DFT results

GGA-PBEsol run on YAgSe2 (C2/m), -3% biaxial strain in the (100) plane finished: directional harmonic mean hole mass ⟨1/mh*⟩⁻¹ = 0.308 m_e, strain energy = 13.82 meV/atom, half-trace of the in-plane stress tensor (compression negative) = -2.950 GPa
GFN1-xTB (tight binding) run on MgPt8 (I4/mmm) finished: incompressibility = 162 GPa
GGA-PBEsol run on Rb2BaCd2Se4 (C2/m) finished: ΘD (elastic) = 151.6 K
r²SCAN+D3(BJ)-ATM run on C6H16B2Cl4N2 (P-1), +1.5% biaxial strain in the (001) plane finished: directional harmonic mean hole mass ⟨1/mh*⟩⁻¹ = 3.929 m_e
r²SCANh run on Sn4SO7 (R3), +3% shear strain between [0001] and [1-100] finished: calculated smallest valence-to-conduction band gap at the same k-point = 1.670 eV
GGA-PBEsol run on HfCuGa (P-62m) (remark: without LO-TO splitting) finished: highest Γ-point phonon frequency = 240 cm⁻¹
PBEsol+SOC run on Pt3Ni (P4/mmm), +0.8% uniaxial strain along [001] finished: net magnetic moment μ = 0.30 μB per atom
HSE06+D3 run on Hf2SnS5Se (P3m1), -1.5% biaxial strain in the (0001) plane finished: me* = 0.47 m_e